Computed values

Task: estimate the HSE result for a substitutional Os impurity at the Hf site in monoclinic HfO₂ [P2₁/c] (charge +1, spin 3/2, about C1 symmetry, nucleus: Hf with 7 O at 2.03 to 2.33 Å, 3.37 Å from the atom with the most spin).
Answer: spin density integrated over the atom's Voronoi cell 0.006 electrons, spin-up minus spin-down s occupation in the atom's PAW sphere 0.001 electrons, local p-channel spin population (PAW-sphere projection) 0.001 electrons and atomic d spin population ρ_d (PAW sphere) 0.004 electrons